Simulation summary

At the GGA-PBEsol level, the (001) surface of ZrPdGe (space group Pnma) (7.7 Å film) shows a surface energy of 2.33 J/m2.
At the MACE-MPA-0 (machine-learned potential) level, the (001) surface of monoclinic Mg-Co compound Mg4Co (space group #15) (3.9 Å thick film) shows a surface energy of 0.81 J/m2.
According to r²SCAN, the (101) surface of CoAuSn4 (space group P4/mmm) (7.4 Å film) has a density of states within about 0.2 eV of the Fermi level of 0.498 states/eV per atom.
At the optB86b-vdW level, lead substituting for bismuth in rhombohedral lanthanum bismuth ruthenium oxide LaBiRu2O6 (space group #146) (1 in every 4 substituted) (remark: doubtful: the average over energy may be far from the value at the Fermi level itself, and can even change the other way) shows a density of states within about 0.4 eV of the Fermi level of 0.741 states/eV per atom.
According to vdW-DF2, a film, in (001) orientation, of rubidium silver sulfide RbAgS3 (~10 Å thick, indexed on the ordered crystal's axes, outermost S replaced by Te) has an ionization energy of 5.12 eV.
According to r²SCAN, the (010) surface of monoclinic Pb3CdSeTe3 (space group #8) (4.4 Å thick film) has an electron affinity of 3.19 eV.
According to r²SCAN, a neutral O interstitial in Fe3Co (space group I4/mmm) (32-atom cell) has a density of states within about 0.4 eV of the Fermi level of 0.450 states/eV per atom, a spin polarisation near the Fermi level of -31.50 %, a net spin moment of the cell of 76.95 μB and a largest spin moment on one atom of 2.831 μB.
At the HLE16 level, the (11-20) surface of rhombohedral Sr2YSbO6 (space group #148) (8.8 Å thick film) shows an ionization energy of 6.84 eV.
At the r²SCAN level, indium substituting for aluminum in orthorhombic ordered Ga0.75Al0.25N (space group #42) (1 in every 4 substituted) shows a lattice constant a of 6.372 Å, a lattice constant b of 12.74 Å, a lattice constant c of 9.002 Å, a mean distance from the doped site to its 4 nearest neighbours of 2.108 Å and a change in volume per atom of 2.631 %.
At the r2SCAN+SOC level, a neutral molybdenum antisite on the rhodium site (site 2 of 3) in orthorhombic Mo-Ir-Rh compound Mo2IrRh5 (space group #38) (32-atom supercell, elemental reference states) (remark: doubtful: it includes the strain energy of another functional's geometry) shows a defect formation energy of 0.15 eV.
According to GGA-PBEsol, the (010) surface of orthorhombic Ru-Co-Cu-Al compound RuCoCu2Al5 (space group #44) (18.5 Å thick film) has a net moment of 0.07 μB/atom.
According to LDA, the (100) surface of orthorhombic Zn2GaNO2 (space group #36) (14.4 Å thick film) has an ionization energy of 5.92 eV.
At the GGA-PBEsol level, a (11-20) film of RuCo2PtAl4 (about 8 Å thick ({110} on the underlying cubic axes)) (remark: doubtful) shows a density of states within about 0.2 eV of the Fermi level of 0.587 states/eV per atom.
At the DD-r2SCANH level, a neutral native fluorine interstitial in cubic lutetium trifluoride (space group #221) (32 atoms per supercell) (remark: doubtful) shows a calculated widest gap near the Fermi level of 8.512 eV.
According to GGA-PBEsol, tetragonal nickel tantalum oxide NiTaO4 (space group #109) has a bulk modulus of 204 GPa.
At the SG4 level, lead substituting for aluminum in beta1-Cu3Al (1 in every 8 substituted) shows a density of states within about 0.4 eV of the Fermi level of 0.278 states/eV per atom.
At the r2SCAN-L level, hexagonal Mg-Tl compound Mg2Tl (space group #189) shows a density of states within about 0.2 eV of the Fermi level of 0.391 states/eV per atom.
According to HSE, the (110) surface of Ta5Mo (space group P4/mmm) (9.2 Å film) (remark: doubtful: it includes the strain energy of another functional's geometry) has a surface energy of 2.66 J/m2.
At the BLYP level, tetragonal silver aluminum oxide (space group #122) (remark: doubtful: it includes the strain energy of another functional's geometry) shows an energy of formation of -2.11 eV/atom.
According to PET-OMat-S (machine-learned potential), tetragonal Rh-Au compound RhAu4 (space group #87) has an elastic constant C44 of 36.85 GPa, a Poisson's ratio (Hill average) of 0.416, a longitudinal speed of sound in a polycrystal of 3.302 km/s, a transverse speed of sound in a polycrystal of 1.251 km/s and an elastic Debye temperature of 164.0 K.
At the HISS level, molybdenum substituting for chromium in tetragonal Ta-W-Cr compound Ta3W4Cr (space group #123) (1 in every 4 substituted) shows a density of states within about 0.4 eV of the Fermi level of 0.477 states/eV per atom.
According to GGA-PBEsol, a neutral vacancy on the indium sublattice in tetragonal scandium indium sulfide Sc2InS4 (space group #141) (28 atoms per supercell) has a density of states within about 0.4 eV of the Fermi level of 0.183 states/eV per atom.
At the r²SCAN level, Ag substituting for Cu in Li5CuO4 (space group C2/m) (1 in 7) shows a substitution energy of 1.29 eV.
According to MACE-MPA-0 (machine-learned potential), cubic scandium zirconium sulfide ScZr3S (space group #221) has a longitudinal speed of sound in a polycrystal of 5.512 km/s, a transverse speed of sound in a polycrystal of 2.826 km/s and an elastic Debye temperature of 329.0 K.